DFT results

compound & symmetry & system & method & remark & energy of formation [eV] \\
\hline
defect chalcopyrite cadmium gallium telluride & - & V_Cd⁰, 35-atom cell, from the pure elements & DFT-r2SCAN & doubtful: it includes the strain energy of another functional's geometry & 2.30 \\
Ga₅Al₃Se₈ (gallium aluminum selenide) & P3m1, #156 & V_Se⁰ (site 6 of 8), 48-atom cell, from the pure elements & MACE-MPA-0 (machine-learned potential) & doubtful: it includes the strain energy of another functional's geometry & 2.44 \\
β-cristobalite silica & I4̄2d, #122 & V_Si⁰, 24-atom cell, O-rich & DFT-PBEsol & - & 8.01 \\
TaNbN₂ (tantalum niobium nitride) & P31m, #157 & V_Nb⁰ (6-fold site), 36-atom cell, from the pure elements & SevenNet-0 (machine-learned potential) & - & 2.64 \\
Si₂GeSn & P3m1, #156 & V_Sn⁰, 36-atom cell, from the pure elements & r2SCAN+rVV10 & doubtful: it includes the strain energy of another functional's geometry & 2.88 \\
Cu₂Cd₃Sn₃O₈ (copper cadmium tin oxide) & C2, #5 & Cd_Sn⁰ (site 1 of 2), 32-atom cell, from the pure elements & r2SCAN+D3(BJ)-ATM & doubtful: it includes the strain energy of another functional's geometry & 1.22 \\
Nb₂W₂S₅Se₃ & P3m1, #156 & S_Se⁰ (site 2 of 3), 48-atom cell, from the pure elements & r2SCAN+D3(BJ) & - & -0.60 \\
Ga6P5As & Pmm2 & neutral As-on-P antisite (site 3 of 3), 24-atom cell, from the pure elements & DFT-PBE & - & 0.19 \\